Within r2SCAN, Au1 Ni1 Sn6 (space group R3̄, rhombohedral) is found to have a plasma frequency ωp of 5.44 eV, a root-mean-square Fermi velocity of 8.05 ×10⁵ m/s, a bulk resistivity × electron mean free path of 14.4 ×10⁻¹⁶ Ω m², a smallest principal plasma frequency of 5.33 eV, a ħω_p (max) of 5.64 eV and a ρλ product along the best axis of 13.0 ×10⁻¹⁶ Ω m².
Ga₃Cm(BO₃)₄ (space group R32, rhombohedral) was studied in r2SCAN, where its average electron effective mass equals 14.00 m_0.
Al1 Co2 La2 (space group Cmmm, orthorhombic) was studied in r2SCAN, where its resistivity–mean free path product along the worst axis equals 38.4 ×10⁻¹⁶ Ω m².
Within r2SCAN, Hf2Zr4Ti (space group C2/m) is found to have a bulk modulus of 91 GPa.
Cu2PtBr6 (space group R-3) was studied in r²SCAN+rVV10, where its mn* parallel to the (001) plane equals 1.2 m_0 and its conduction-band effective mass along c equals 1.5 m_0.
CrFe2Rh5 (space group Pbam) was studied in r2SCAN, where its Cr 3d partial density of states at the Fermi level per eV per Cr atom equals 0.74, its Fe 3d partial density of states at the Fermi level per eV per Fe atom equals 0.44 and its Rh 4d partial density of states at the Fermi level per eV per Rh atom equals 0.91.
Within r²SCAN+U, Cl4 Np1 O2 Rb2 (space group C2/m, monoclinic) is found to have a principal EFG component Vzz at the Rb site of -1.35 ×10²¹ V/m², an asymmetry parameter η of the Rb EFG tensor of 0.76, a magnitude of the Rb quadrupole coupling constant of 4.35 MHz, a maximum rubidium nuclear quadrupole resonance (NQR) frequency of 2.37 MHz, a principal EFG component Vzz at the O site of 2.17 ×10²¹ V/m² and an asymmetry parameter η of the O EFG tensor of 0.15.
Within r2SCAN, Ag2 Pd1 Pt1 (space group P6₃/mmc, hexagonal) is found to have an unscreened free-electron (Drude) plasma energy of 6.57 eV, a smallest eigenvalue of the unscreened plasma frequency tensor of 5.32 eV, a localised surface plasmon Q factor (−ε1/ε2) for 633 nm light of 0.53, a fraction of incident sunlight absorbed by an opaque specimen of 33 %, a T_lum (film thickness 10 nm) of 30 % and a bandwidth of hyperbolic dispersion of 0.00 eV.
Within r2SCAN, Au1 Ba1 In1 Mg2 (space group I4mm, tetragonal) is found to have a principal EFG component Vzz at the Ba site of 6.58 ×10²¹ V/m², an asymmetry parameter η of the Ba EFG tensor of 0.00, a magnitude of the Ba quadrupole coupling constant of 37.5 MHz, a maximum barium nuclear quadrupole resonance (NQR) frequency of 18.8 MHz, a principal EFG component Vzz at the Mg site of 0.30 ×10²¹ V/m² and an asymmetry parameter η of the Mg EFG tensor of 0.05.
Au2 La1 Pd2 Zn1 (space group Cmmm, orthorhombic) was studied in r2SCAN, where its average volume per atom equals 19 Å3/atom.
Within r2SCAN, Au1 La1 Pd4 (space group F4̄3m, cubic) is found to have a CIE 1976 lightness of 78, an a* of -3, a CIELAB b* of -1 and a C*ab of 3.
Within r²SCAN+rVV10 shifted to the HSE06 gap, Cl8 Mg3 Zn1 (space group R3̄m, rhombohedral) is found to have a direct-transition absorption onset at α = 1 × 10⁴ cm⁻¹ of 6.17 eV, a calculated absorption threshold measured from the band-gap energy of 0.25 eV, a direct-transition absorption onset at α = 10 × 10⁴ cm⁻¹ of 7.43 eV, an α_direct at λ = 589 nm of 0.00 per μm and an ideal solar cell efficiency η (thickness L = 0.5 μm, direct absorption) of 0.0 %.
Within r2SCAN, Ga3 Mg2 Pt1 (space group P6₃/mmc, hexagonal) is found to have a nearest-neighbour spacing d(Ga–Ga) of 2.56 Å, a shortest Pt–Ga bond length of 2.62 Å and a shortest Mg–Ga bond length of 3.03 Å.
Within r2SCAN, C1 Fe1 Sc2 Sn1 (space group P4/mmm, tetragonal) is found to have a principal EFG component Vzz at the Sc site of -8.11 ×10²¹ V/m², an asymmetry parameter η of the Sc EFG tensor of 0.12, a magnitude of the Sc quadrupole coupling constant of 43.1 MHz, a maximum scandium nuclear quadrupole resonance (NQR) frequency of 9.23 MHz, a principal EFG component Vzz at the Fe site of -7.04 ×10²¹ V/m² and an asymmetry parameter η of the Fe EFG tensor of 0.28.
Within r²SCAN+rVV10, FrAgThS3 (space group Cmcm) is found to have an average volume per atom of 29 Å3/atom.
Hf2PtAu3 (space group P4mm) was studied in r2SCAN, where its ΔHf equals -0.8 eV atom⁻¹.